LAK run on SrAg2S2 (No. 141), [110] axis strained uniaxially by -2% finished: theoretical band gap = 2.6 eV
PBEsol+DMFT run on Y2CrN (No. 12) finished: largest lasting moment of a d shell in the paramagnet = 4.501 μB, largest instantaneous moment of a d shell = 4.568 μB
DFT-r2SCAN run on ordered In0.2Ga0.8P0.4As0.6 (No. 160) (remark: without LO-TO splitting) finished: highest zone-center phonon = 374 cm⁻¹
DFT-r2SCAN run on Mg2AgZn3 (No. 166) finished: lattice constant a = 5.139 Å, lattice constant c = 13.10 Å, density = 5.860 g/cm³, mean distance to the nearest neighbour = 2.731 Å, mean distance from Zn to its 6 nearest neighbours = 2.593 Å
optB86b-vdW run on HfZr5N6 (No. 187) finished: volume = 12 Å³ per atom
DFT-r2SCAN run on MnHfCl6 (R-3) (remark: doubtful) finished: hole mass (harmonic mean over directions) = 1.396 m_e
SevenNet-0 (machine-learned potential) run on TaW2CN2 (No. 8) finished: formation energy = -0.4 eV per atom
DFT-PBEsol run on YScInN3 (No. 107), under biaxial strain of -0.8% in the (001) plane finished: energy relative to the unstrained cell = 1.695 meV/atom, mean in-plane stress, positive in tension = -2.538 GPa
DFT-PBEsol run on LaNi2B2C (I4/mmm), on the lattice of LaIr2B2C finished: density of states within about 0.2 eV of the Fermi level = 0.471 states/eV per atom
Tersoff (force field) run on wurtzite BeO (No. 186), +3.6% [1-100] uniaxial strain, lateral dimensions fixed finished: energy relative to the unstrained cell = 13.34 meV/atom, uniaxial stress, positive in tension = 15.67 GPa
r2SCAN+SOC run on CaCu3Si (No. 107), lattice fixed to that of CaPt3Si finished: density of states within about 0.2 eV of the Fermi level = 0.473 states/eV per atom
MS-B86bl run on Co2C (No. 58) finished: density of states within about 0.2 eV of the Fermi level = 0.902 states/eV per atom
PET-MAD-S 1.6 (machine-learned potential) run on full-Heusler TiRu2Ge, [110], [001] shear strain component = +3.6% (remark: without LO-TO splitting) finished: highest zone-center phonon = 240 cm⁻¹
vdW-DF-cx run on Ca2PdCuP2 (No. 187) finished: formation energy = -1.0 eV per atom
DFT-r2SCAN run on TaAgCu4 (No. 216) finished: volume = 13 Å³ per atom
DFT-HSE06 run on BaYZn2Ge2 (No. 164), lattice fixed to that of BaCaZn2Ge2 finished: theoretical band gap = 0.0 eV